Computed values

compound  symmetry  case  method  remark  result
B1 LaAs  -  (111) surface, top layer half a plane of As, then La  r²SCAN+rVV10  -  surface energy per unit area 1.67 J m⁻²
hexagonal ZnTe  P63mc  point defect Al_Zn  HSE  -  E(+/-) - E_VBM 2.12 eV; E_CBM - E(+/-) 0.23 eV
CuC2S2O6F6  P-1  (100) surface, top layer CS, then OF  r²SCAN+rVV10  -  shift of the outer S atoms toward the vacuum, relative to the slab midplane -0.01 Å; shift of the outer C atoms toward the vacuum, relative to the slab midplane -0.74 Å
Cu2Al2Te3S  C2  (110) surface, ending in Cu over Te, from the bulk band edges  HSE  -  ionization energy 5.42 eV
spurrite Ca5Si2O8(CO3)  -  (10-1) surface, top layer 2 Ca, then CaO2, from the bulk band edges  HSE  -  ionization energy 5.74 eV
2H-AgCoO2  P63/mmc  point defect O_i, in the growth that favours it most  r²SCAN with HSE06 band edges  further charges may be stable  formation energy with the Fermi level at midgap 3.46 eV
Ca6Cu2Sn7  C2/m  (100) surface, top layer Ca, then Sn  r²SCAN  -  workfunction 2.25 eV
beta-Si3N4  -  point defect Pt_Si  HSE  -  E(2-/3-) - E_VBM 3.64 eV; E_CBM - E(2-/3-) 2.13 eV; E(3-/4-) - E_VBM 4.41 eV; E_CBM - E(3-/4-) 1.36 eV